Calculated properties

| Crystal | Symmetry | System | Theory | Remark | Result |
|---|---|---|---|---|---|
| carbon interstitial (C_i) in the vicinity of the SiO2–4H-SiC(11-20) interface | - | in amorphous SiO2, 4.6 Å from interface 2, coordinated by 1 O and 1 Si in charge state +2 and by 1 O and 2 Si in charge state -2 | TASK | one site in one model; includes a wider rearrangement of the stack; its rebonding leaves an atom further out short of a bond; not converged with the cell's size; the same calculation in HSE06 missed its lab check | transition level above valence band of 4H-SiC (+2/0) 0.64 eV |
| vacancy-compensated Gd-doped Pca2₁ HfO2, Gd on 6.25% of cation sites and vacancies on 1.56% of O sites | - | (111) layer under equibiaxial strain of -3%, one Hf30Gd2O63 special quasi-random cell, domain-wall-free switching through Pbcm with oxygen displaced across the cation layers | HSE06 on r2SCAN+rVV10 geometries | not checked against measurements | switching barrier 161.6 meV per formula unit |
| the reaction Al(EtCp)(CH3)* → Al(CH3)* + (EtCp)* on Al-terminated Ni2Al3(10-11) | - | - | harmonic transition-state theory on RPBE//rev-vdW-DF2 | - | log10 of the backward rate constant in s⁻¹ (300 °C, per site at unit coverages) 2.2 |
| acetylacetone (enol) adsorbed on AlN(10-10), with one NH2 on each top Al and one H on each top N | - | coverage 1.08 per nm², reacted: split into C5H7O2 (unbound) and H (on N), 1 O-H bond opened | r2SCAN+rVV10 | not checked against measurements; other products may be lower | reactive adsorption energy from the gas (negative if exothermic) -1.22 eV |
| Ge4Se3S | P-1 | Sc on Ge's site, an ordered alloy, on the 2i site with 1 S + 2 Se neighbours at a mean 2.53 Å | hybrid DFT (HSE06) | this method missed its lab check on levels | zero phonon line (hole capture at charge 0) 1.24 eV; relaxation energy (hole capture at charge 0) 0.16 eV; mean phonon energy (hole capture at charge 0) 28 meV; lower bound on the Huang Rhys factor (hole capture at charge 0) 5.8; classical barrier to nonradiative capture (hole capture at charge 0) 1.79 eV; emission peak if radiative (hole capture at charge 0) 1.08 eV |
| ZnF2(110) | - | ligand transfer F* + CCl4 → Cl* + CFCl3, which hands Cl to a top Zn atom (originally bonded to 5 F), 1.65 nm² cell | HSE06-D3(BJ)//r2SCAN+rVV10 | r2SCAN+rVV10 missed its lab check on barriers; the saddle may be that of another motion | activation barrier (from the adsorbed state) 1.17 eV; transition-state energy (relative to the separated reactants) 0.50 eV; reverse barrier (from the adsorbed products) 1.60 eV; overall barrier (largest rise from any state to a later one, desorption included) 1.17 eV |
| amorphous SiO2 with a free OH density of 1.4 nm⁻² | - | etch step (*O)2SiF2 + HF(g) + HF(g) → (*O)SiF3 + *OH + HF(g) (HF breaking the Si-O back bond, with a second HF as the proton's relay; once the site has reacted with 1 HF), Si center, neighbors before reaction F (1.58 Å), F (1.58 Å), O (1.59 Å) and O (1.61 Å), scission of the 1.59 Å bond, 1.45 nm² cell | transition-state theory on RPBE//r2SCAN+rVV10 | r2SCAN+rVV10 missed its lab check on barriers; one patch of a glass that a learned potential made; one site of one small amorphous model; other bonds change too; the surface is metastable, as it has a lower form | log10 of the rate constant of crossing the barrier in s⁻¹ (from the adsorbed state, 25 °C) -11.8; log10 of the rate constant of crossing the barrier in s⁻¹ (from the adsorbed state, 250 °C) -2.1 |
| amorphous In-Ga-Zn oxide (In:Ga:Zn = 1:4:1) | - | O atom (bonded to 1 In and 2 Ga; 2.89 Å from the defect) at an O vacancy holding two H (charge +2; as one H on metal and a hydroxyl; the missing O was bonded to 1 In, 1 Ga and 1 Zn; nearest metals Ga at 2.0 Å, In at 2.2 Å, Zn at 2.2 Å, Ga at 3.2 Å and Ga at 3.8 Å) | DFT (r2SCAN) | such values missed their lab check; a learned potential made the glass | quadrupole coupling C_Q of ¹⁷O 4.10 MHz; field-gradient asymmetry η 0.74 |